Simulation summary

Within ωB97M-V//PBE0-D3(BJ), the gas-phase reaction ZrCpMe3 → ZrCpMe2 + Me (remark: not checked against measurements) is found to have a BDE_298 of 304.2 kJ mol⁻¹, a reaction Gibbs energy, ΔrG, at T = 298 K and p = 1 bar of 258 kJ mol⁻¹, a reaction Gibbs energy, ΔrG, at T = 500 K and p = 1 bar of 227 kJ mol⁻¹ and a reaction Gibbs energy, ΔrG, at T = 700 K and p = 1 bar of 196 kJ mol⁻¹.
Within ωB97M-V//ωB97X-D3(BJ), the gas-phase dissociative ionization e⁻ + MoCl(CO)4 → Mo(CO)4 + Cl⁺ + 2 e⁻ (remark: not checked against measurements) is found to have a thermochemical threshold Eth(0 K) of 16.25 eV.
hexagonal Cd2Lu (space group P6/mmm) (crystal structure from r2SCAN) was studied in r²SCAN + Boltzmann transport with a constant mean free path (remark: this method missed its lab check; the lattice has imaginary phonons at 295 K in one or more functionals; the mean Hall coefficient's sign depends on the scattering that is assumed; the bands' parts of the mean Hall coefficient nearly cancel, so unequal scattering could change even its sign), where its ordinary Hall coefficient for B ∥ a and ωcτ ≪ 1 at 295 K (RH < 0 for electrons) equals -1.51 ×10⁻¹⁰ m³/C, its ordinary weak-field Hall coefficient at 295 K with the field along the c axis (negative for electron-like carriers) equals 2.66 ×10⁻¹⁰ m³/C and its low-field ordinary Hall constant at 295 K, averaged over field directions (positive if hole-like) equals -0.120 ×10⁻¹⁰ m³/C.
gallium- and lanthanum-codoped wurtzite AlN, with 8.33% and 8.33% of cation sites occupied, respectively (unstressed single-domain crystal, disorder represented by a single Al40Ga4La4N48 quasirandom cell) was studied in r²SCAN+rVV10 (remark: not checked against measurements), where its piezoelectric stress constant e33 equals 1.50 C m⁻², its piezoelectric stress constant e31 equals -0.54 C m⁻², its piezoelectric stress constant e15 equals -0.49 C m⁻² and its e31,f equals -1.03 C m⁻².
an Ni atom dissolved interstitially in amorphous Al2O3 (defect charge -1, energetically preferred site of each cell, arithmetic mean over cells) was studied in r2SCAN meta-GGA (remark: this method missed its lab check; a learned potential made the glass), where its nearest-neighbor distance of Ni equals 2.00 Å.
Within HSE06 hybrid DFT, interstitial H near the interface of SiO2 with GaN of either polarity (GaN side of interface 2, 2.2 Å in, N face (000-1) against SiO2, bonds to 1 N when q = +1, to 3 Ga when q = -1) (remark: one site in one model; one charge is only metastable; this method missed its lab check) is found to have a (+1/0) charge transition level above the VBM of GaN of 4.42 eV, a depth of the (+1/0) level below the GaN conduction band minimum of -1.21 eV, an ε(+1/0) − E_VBM, a-SiO2 of 5.48 eV and a separation between the amorphous SiO2 conduction-band edge and the +1/0 trap level, EC − Et of 1.99 eV.
Within ωB97M-V//ωB97X-D3(BJ), gas-phase fragmentation of the WH3⁻ anion to WH2⁻ and atomic hydrogen (remark: not checked against measurements) is found to have a ΔE_diss(0 K) of 3.07 eV.
Within transition-state theory with Eckart tunneling on ωB97M-V//ωB97X-D3(BJ), the vapor-phase ligand metathesis of CuCl with AlH(CH3)2 giving CuH and Al(CH3)2Cl (remark: not checked against measurements; in ωB97M-V at 300 °C it's limited by collisions, so only an upper bound; overstated, as the saddle lies below the reactants; the pair may be trapped as a complex) is found to have a log10 P_rxn (per collision, T = 100 °C, high-pressure limit) of 0.0, a log10 P_rxn (per collision, T = 200 °C, high-pressure limit) of 0.0, a log10 P_rxn (per collision, T = 300 °C, high-pressure limit) of 0.0 and a log10 P_rxn (per collision, T = 400 °C, high-pressure limit) of 0.0.
Within r2SCAN meta-GGA, an O atom (neighbours Zn at 1.99 Å (which has 4 O), Zn at 2.12 Å (4 O), In at 2.13 Å (3 O), In at 2.19 Å (5 O); 2.62 Å from the defect) at an O vacancy (charge +1; the missing O was bonded to 3 In and 1 Ga; nearest metals In at 2.3 Å, Ga at 2.3 Å, In at 2.4 Å, In at 2.5 Å and In at 3.6 Å) in amorphous InGaZnO4 of low density (4.75 g/cm³) (remark: not checked against measurements; a learned potential made the glass; this form is never the stable one in HSE06) is found to have a one-third of the trace of the ¹⁷O hyperfine tensor of -36.7 MHz, a smallest-magnitude ¹⁷O A-tensor principal component of -26.7 MHz, an intermediate-magnitude ¹⁷O A-tensor principal component of -26.8 MHz and a ¹⁷O hyperfine coupling Azz (largest-magnitude principal value) of -56.5 MHz.
A C_i center in Al5O12Y3 garnet was studied in r²SCAN with HSE06 band edges (remark: a lower state may be missing; an unsure finite-size correction), where its ZPL of the conduction-band-to-defect transition (initial charge state +4) equals 3.38 eV, its Franck–Condon relaxation energy on electron trapping by the +4 charge state equals 1.83 eV, its average phonon energy for electron capture in charge state +4 equals 75 meV, its lower-bound Huang-Rhys factor for capture of an electron by the defect with charge +4 equals 24.4, its classical nonradiative multiphonon (NMP) barrier for electron capture in charge state +4 equals 0.33 eV and its emission FWHM at 300 K for electron capture in charge state +4 equals 0.92 eV.
the gas-phase dissociation CoH(CO)4⁻ (rearranged) → Co(CO)4⁻ + H was studied in ωB97M-V//ωB97X-D3(BJ) (remark: not checked against measurements; far from the other functionals; the double hybrid and the other functionals disagree), where its ΔE_diss(0 K) equals 0.58 eV.
sulfur substituted for silicon at the (101) twin boundary in MnP-structured NiSi (with 0.99 solute atoms per square nanometre) was studied in LAK + Landauer transport (remark: the same calculation in r2SCAN missed its lab check on pure metals' clean boundaries; a lower structure may exist; may not be converged), where its solute contribution to the specific grain boundary resistance equals -0.080 fΩ m², its specific resistance equals 1.67 fΩ m², its mean electron reflection probability equals 50.8 % and its area-normalised Landauer conductance, G/A equals 0.3039 ×10¹⁵ S/m².
Within HSE06 on r²SCAN geometries, a Zn atom (bonded to 4 O; to 5 O without the defect; 2.07 Å from the defect) at an O vacancy holding one H (charge -1; as H on metal; the missing O was bonded to 1 Ga and 2 Zn; nearest metals Zn at 1.6 Å, Zn at 1.7 Å, Zn at 2.1 Å, Zn at 2.2 Å and Zn at 3.3 Å) in amorphous In-Ga-Zn oxide (In:Ga:Zn = 1:1:4) (remark: such values missed their lab check; a learned potential made the glass; it may ionize in a larger cell; metals trap two of the electrons, and in HSE06 such forms are almost never as stable as charge +1; includes a lasting rearrangement of the glass) is found to have a C_Q (e²qQ/h) of ⁶⁷Zn of 33.4 MHz.
ZnO (P63mc) with Y on 6.25% of the Zn sites (2.6×10²¹ cm⁻³) (periodic array of neutral dopants, at the undoped r2SCAN lattice, no spin-orbit coupling) was studied in HSE06 on r²SCAN geometries (remark: not checked against measurements), where its Fermi level position above the conduction band edge of the undoped host in the rigid-band approximation (RBA) at the same electron count equals 1.760 eV and its rigid-band DOS at EF of the host at the same n-type carrier concentration equals 3.1e+21 per eV per cm³.
dissociative electron attachment to gas-phase SiH2(NCO) yielding SiH(NCO)⁻ + H was studied in B2GP-PLYP-D3(BJ)//ωB97X-D3(BJ) (remark: not checked against measurements), where its thermochemical threshold Eth(0 K) equals 1.36 eV.
Within ωB97M-V//ωB97X-D3(BJ), the gas-phase EI fragmentation pathway AlH2(CF3) + e⁻ → [AlH2]⁺ + CF3 + 2e⁻ (remark: not checked against measurements) is found to have a thermochemical threshold Eth(0 K) of 10.49 eV.
Tetrakis(tert-butoxo)hafnium adsorbed on amorphous MoO3 with 4.1 OH/nm² (model of the native oxide on Mo) (lateral cell area: 1.46 nm²) was studied in rev-vdW-DF2//r²SCAN+rVV10 (remark: not checked against measurements; one patch of a glass that a learned potential made), where its energy of molecular adsorption, with negative values meaning bound equals -1.07 eV.
Within rev-vdW-DF2, marcasite-type P2Ru is found to have a maximum phonon frequency without LO-TO splitting of 492 cm-1, a zero-point vibrational energy of 0.056 eV/atom and a vibrational entropy S_vib(298 K), per mol f.u. of 59.4 J/(mol K).
a bilayer of α-In2Se3-type Ga2Se3 (fourfold side down) in AbBcA CaAbC stacking (bottom-up stacking notation, uppercase anions) was studied in optB86b-vdW (remark: not checked against measurements; rough, as the gap is nearly or fully closed; sensitive to the choice of valence shells), where its energy relative to AbBcA BcCaB stacking equals 9.4 meV per unit cell and its interlayer separation measured between the facing planes of atoms equals 3.205 Å.
Within CCSD(T)//ωB97X-D3(BJ), the reaction SnF2Br(g) → SnFBr(g) + F(g) (remark: not checked against measurements) is found to have a ΔE_diss(0 K) of 2.81 eV.
A Fe_Ga-V_Ga pair in wurtzite GaN (space group P6_3mc) (charge -2, spin 3, about C1 symmetry, nucleus: Fe with 4 N at 1.84 to 2.00 Å, part of the defect and with the most spin) was studied in DD-PBE0 on HSE06 geometries, where its spin density integrated over the atom's Voronoi cell equals 4.006 electrons.
atomic C adsorbed on Si-terminated MnP-type RhSi(011) (axes b < a < c) was studied in optB88-vdW//rev-vdW-DF2 (remark: the same calculation in rev-vdW-DF2 missed its lab check), where its formation energy referenced to gas-phase CH4 and H2 equals 2.89 eV.
Within DFT (PBEsol), Ruddlesden-Popper Sr3Ti2O7 with 4 Sr replaced by Pb per 2 formula units (lowest arrangement found, stress-free, space group P-1, the ideal Ruddlesden-Popper cell's axes a ≤ b, single domain at 0 K and fixed strain) (remark: the same calculation in r2SCAN+rVV10 missed its lab check; functionals give different space groups) is found to have an orientationally averaged static dielectric constant of 71.2, a total (electronic + ionic) dielectric constant along a of 86.1, a static dielectric constant along b of 28.6 and a total (ionic + electronic) dielectric constant in the c direction of 99.0.
The reaction O-H* + HfCl4 → O-HfCl3* + HCl at a full inhibitor layer of 1,2,4-triazole (bound by triazole + OH* → C2H2N3* + H2O; 3.4 per nm²) on amorphous SiO2 with 4.1 OH per nm² (1.45 nm² cell) was studied in optB88-vdW//r²SCAN+rVV10 (remark: not checked against measurements; one patch of a glass that a learned potential made; the slab has a lower form), where its energy of the transition state with respect to the separated reactants equals 0.84 eV, its ETS − EIS, with the adsorbed state as initial state (IS) equals 2.38 eV, its ΔETS = ETS(with inhibitor) − ETS(without inhibitor), best site on each surface equals 1.53 eV, its reaction energy from the separated reactants to the adsorbed products equals 0.39 eV and its reaction energy between isolated reactants and isolated products equals 0.36 eV.
monoclinic (P21/c) Hf0.5Zr0.5O2 with Y on 6.25% of the cation sites, Ti on 3.12% of the cation sites and compensating vacancies on 1.56% of the O sites (stress-free, one quasi-random Zr15Hf14Y2TiO63 cell) was studied in r²SCAN+rVV10 (remark: not checked against measurements), where its total energy difference with respect to the polar Pca2_1 polymorph equals -34.3 meV per formula unit.
Within HSE06 on r²SCAN geometries, an O atom (bonded to 3 Zn; 3.59 Å from the defect) at an O vacancy (charge +2; the missing O was bonded to 2 In and 1 Zn; nearest metals In at 2.0 Å, In at 2.1 Å, Zn at 2.8 Å, Zn at 3.3 Å and Zn at 3.5 Å) in amorphous In-Zn oxide (In:Zn = 1:1) (remark: such values missed their lab check; a learned potential made the glass) is found to have a ¹⁷O NMR quadrupolar coupling parameter C_Q of 4.00 MHz.
Within ωB97M-V/SMD//B3LYP-D4, the aqueous cleavage of the Si-O bond of SiF2-O in the ring SiF2O(SiH2O)2 (a cluster model of strained SiO2) by water (3 further explicit waters, in pure water, associative path) (remark: this method missed its lab check) is found to have a ΔG‡ component at 25 °C from the electronic energy in vacuum of 71.4 kJ mol⁻¹, a contribution of implicit solvation to the free energy of activation at 25 °C of -76.2 kJ mol⁻¹, a ZPE correction to the activation free energy at 25 °C of -3.3 kJ mol⁻¹, a thermal enthalpy contribution to ΔG‡ at 25 °C of -0.7 kJ mol⁻¹ and an entropic contribution (−TΔS‡) to the Gibbs free energy of activation at 25 °C of 45.2 kJ mol⁻¹.
the gas-phase reaction Ru(C2H5)Cp(CO)2 + cyclo[OSiH2OSiH2OSiH2] → Ru(OSiH2OSiH2OSiH2CH2CH3)Cp(CO)2 (second reactant: a molecular model of a siloxane ring of three Si; surface modeled: silica) was studied in PW6B95-D3(BJ)//ωB97X-D3(BJ) (remark: not checked against measurements; part of the path wasn't followed, so the barrier may be higher), where its activation enthalpy at 298 K relative to the separated reactants on the singlet surface equals 230.8 kJ mol⁻¹.
the reaction Ru(C6H6)(chd)* → Ru(chd)* + C6H6* on Ru(0001) precovered with 7.5 O per nm² (1.59 nm² cell, chd: 1,3-cyclohexadiene) was studied in r²SCAN+rVV10//rev-vdW-DF2 (remark: the same calculation in rev-vdW-DF2 missed its lab check on clean surfaces' barriers; DFT didn't follow the whole path; the saddle is mainly another motion than the bond's breaking), where its forward activation barrier from the adsorbed reactant equals 1.24 eV.
Within CCSD(T)//PBE0-D3(BJ), the gas-phase reaction Si(NMe2)3(StBu) → Si(NMe2)3(SH) + Me2C=CH2 (remark: not checked against measurements) is found to have an enthalpy change of the reaction at 298 K of 66.8 kJ mol⁻¹.
Within RPBE//rev-vdW-DF2, Rh(CH2CHCH2)3 adsorbed on Rh(111) already carrying 12.7 H adatoms per square nanometre (simulation cell of 1.57 nm² in the surface plane) (remark: the same calculation in rev-vdW-DF2 missed its lab check on clean surfaces) is found to have an energy of adsorption (negative = exothermic) of 0.40 eV.
Within ωB97X-D3(BJ), gaseous BCl(NH2)2⁺ (doublet, cation of: diaminochloroborane) is found to have a Hirshfeld atomic charge of B of 0.26 e, a Hirshfeld atomic charge of Cl of 0.02 e, a Hirshfeld partial charge of each amido group of 0.36 e, an unpaired spin population on boron from Hirshfeld analysis of -0.01, an unpaired spin population on chlorine from Hirshfeld analysis of -0.02 and a Hirshfeld spin population of each amido (NH₂) group of 0.52.